Computed values

## surface reaction HCHO_ads → CH$_{2}$_ads + O_ads on Mo(110) with 6.2 × 10¹⁴ cm⁻² of preadsorbed Br, supercell area of 1.12 nm²
harmonic transition-state theory on r2SCAN+rVV10//rev-vdW-DF2 results
remark: the same calculation in rev-vdW-DF2 missed its lab check on clean surfaces' barriers
log10 of the forward rate constant in s⁻¹ (200 °C): 10.5
log10 of the forward rate constant in s⁻¹ (300 °C): 11.0
log10 of the forward rate constant in s⁻¹ (400 °C): 11.4
log10 of the backward rate constant in s⁻¹ (300 °C, per site at unit coverages): -6.8

## the reaction NiCp2* → Ni(cyclo[CCHCHCHCH])(Cp)* + H* on Ni/Si-terminated NiSi(010) (axes b < a < c)
harmonic transition-state theory on RPBE//rev-vdW-DF2 results
remark: may include a sideways shift of the top layer, which this method favours
log10 of the forward rate constant in s⁻¹ (200 °C): 2.6
log10 of the forward rate constant in s⁻¹ (300 °C): 4.4
log10 of the forward rate constant in s⁻¹ (400 °C): 5.7
log10 of the reaction probability per collision from the gas (300 °C): -7.0

## reaction Rh(EtCp)(chd)* + O* → Rh(EtCp)* + cyclo[CH(O)CHCH2CH2CHCH]* on Rh(100), chd: 1,3-cyclohexadiene
harmonic transition-state theory on RPBE//rev-vdW-DF2 results
remark: the path may rise further; only an estimate, as no saddle converged
log10 of the forward rate constant in s⁻¹ (200 °C, per site at unit coverages): 1.8
log10 of the forward rate constant in s⁻¹ (300 °C, per site at unit coverages): 3.7
log10 of the forward rate constant in s⁻¹ (400 °C, per site at unit coverages): 5.0
log10 of the backward rate constant in s⁻¹ (300 °C, per site at unit coverages): -8.4

## reaction Ir(EtCp)(chd)* → Ir(chd)* + (EtCp)* on Ir(211) precovered with 5.5 H per nm², 1.82 nm² cell, chd: 1,3-cyclohexadiene
harmonic transition-state theory on RPBE//rev-vdW-DF2 results
remark: an adsorbate's ring lies on the surface, and has nearly left its metal; may be too fast, as any rise to the separated fragments isn't counted
log10 of the forward rate constant in s⁻¹ (200 °C): 11.7
log10 of the forward rate constant in s⁻¹ (300 °C): 12.0
log10 of the forward rate constant in s⁻¹ (400 °C): 12.2